Simulation summary

amorphous InGaZnO₄ cooled from the melt at 3 K/ps, In atom (with a share of the trapped electrons; neighbours O at 2.21, 2.26, 2.39, 2.40 and 2.40 Å; nearest metal Ga at 3.07 Å; 1.78 Å from the defect) at an O vacancy (charge 0; the missing O was bonded to 3 In and 1 Zn; nearest metals Zn at 1.7 Å, In at 1.8 Å, In at 2.6 Å, In at 3.1 Å and In at 3.3 Å) / r2SCAN (remark: a learned potential made the glass) / gain of s electrons in the atom's sphere (relative to the same atom without the defect): 0.15